Computed values

Compound	Space group	System	experimental value	Theory	Remark	Result
Ge	-	sheet	-	PBEsol	-	N(E) within ~0.2 eV of EF 0.146 states/eV per atom
RuHfSn2O6	P4/mmm	at 8 GPa	-	revPBE	-	N(E) within ~0.2 eV of EF 0.356 states/eV per atom; spin polarization P close to the Fermi level 6.45 %; largest atomic spin magnetic moment 0.701 μ_B
Co6WTa	P-6m2	-1.2% uniaxial strain along [11-20]	-	PBEsol	-	N(E) within ~0.2 eV of EF 0.950 states/eV per atom; energy difference ΔE with respect to the unstrained lattice 2.253 meV atom⁻¹; stress along the uniaxial loading direction (positive for tension) -5.103 GPa
Cu5FBr4	I4/mmm	at 6 GPa	-	r2SCAN	-	N(E) within ~0.2 eV of EF 0.034 states/eV per atom
GeSb2S4	R-3m	-	-	r2SCAN	-	N(E) within ~0.2 eV of EF 0.375 states/eV per atom
calcite-type FeCO3	-	-	-	LDA	doubtful: the run may have ended in a false, metastable or unconverged electronic or spin state	N(E) within ~0.2 eV of EF 1.060 states/eV per atom; spin polarization P close to the Fermi level -100 %
CdHgSTe	P4/mmm	-	-	RPBE	-	N(E) within ~0.2 eV of EF 0.279 states/eV per atom
Nb2CN	P4/nmm	-2.4% uniaxial strain along [001]	-	LDA	-	N(E) within ~0.2 eV of EF 0.420 states/eV per atom
AlCuO2	R3m	on the lattice of CuGaO2	-	PBE	-	N(E) within ~0.2 eV of EF 0.296 states/eV per atom; Fermi velocity averaged over the Fermi surface 1.671 10⁵ m/s
RuNiCo2	P4/mmm	at 6 GPa	-	revPBE	-	N(E) within ~0.2 eV of EF 1.597 states/eV per atom; spin polarization P close to the Fermi level -7.14 %; largest atomic spin magnetic moment 1.619 μ_B
SnCoLa2O6	Fm-3m	at 10 GPa	-	r2SCAN	-	N(E) within ~0.2 eV of EF 0.574 states/eV per atom; spin polarization P close to the Fermi level -82.82 %; largest atomic spin magnetic moment 2.412 μ_B
Ni4GeSi	P-6m2	at 7.5 GPa	-	PBE	-	N(E) within ~0.2 eV of EF 0.555 states/eV per atom
Cu4PtPdCo2	P4mm	-	-	WC	-	N(E) within ~0.2 eV of EF 0.755 states/eV per atom; spin polarization P close to the Fermi level -51.87 %; largest atomic spin magnetic moment 1.885 μ_B
hexagonal FeTe	-	+1% uniaxial strain along [0001], other dimensions held	unstrained FeTe (P4/nmm): ordered moment = 2.3 μB (for Fe, approximate)	r2SCAN	-	N(E) within ~0.2 eV of EF 0.844 states/eV per atom; Fermi velocity averaged over the Fermi surface 3.439 10⁵ m/s; spin polarization P close to the Fermi level -38.78 %; largest atomic spin magnetic moment 2.263 μ_B
ZrLaBr2	-	nanosheet, +3.6% biaxial strain in its plane	-	PBE	-	N(E) within ~0.2 eV of EF 1.218 states/eV per atom; energy difference ΔE with respect to the unstrained lattice 16.35 meV atom⁻¹; average in-plane stress (tensile positive) 2.240 N/m
Ti3ScN4	Cmmm	-	-	revPBE	-	N(E) within ~0.2 eV of EF 0.377 states/eV per atom
rutile VO2	P4_2/mnm	-2.4% uniaxial strain along [001]	-	LDA	-	N(E) within ~0.2 eV of EF 0.708 states/eV per atom; spin polarization P close to the Fermi level 38.86 %; largest atomic spin magnetic moment 0.610 μ_B
TiTaMo4	Amm2	-	-	PBEsol	-	N(E) within ~0.2 eV of EF 0.650 states/eV per atom
Co3Au3Sn2	P-6m2	-	-	MS2	-	N(E) within ~0.2 eV of EF 0.554 states/eV per atom; spin polarization P close to the Fermi level -39.14 %; largest atomic spin magnetic moment 1.676 μ_B
HfTiSe2Te2	-	sheet	-	PBE	doubtful	N(E) within ~0.2 eV of EF 0.267 states/eV per atom
ThB6	Pm-3m	+1.6% biaxial strain in the (001) plane	-	optB86b-vdW	-	N(E) within ~0.2 eV of EF 0.239 states/eV per atom
VRu	Pm-3m	on the lattice of VFe	-	PBE	-	N(E) within ~0.2 eV of EF 1.321 states/eV per atom; Fermi velocity averaged over the Fermi surface 3.575 10⁵ m/s; free-carrier plasma energy averaged over all directions 6.794 eV; ρ × λ (directional average) 4.596 10⁻¹⁶ Ω m²
VSe2	-	nanosheet, +0.5% uniaxial strain along a shortest lattice vector	-	PBEsol	not the ground state; doubtful	N(E) within ~0.2 eV of EF 0.719 states/eV per atom; spin polarization P close to the Fermi level -11.26 %; largest atomic spin magnetic moment 0.276 μ_B
Si2CGe	Cm	-3.6% biaxial strain in the (010) plane	-	AM05	-	N(E) within ~0.2 eV of EF 0.101 states/eV per atom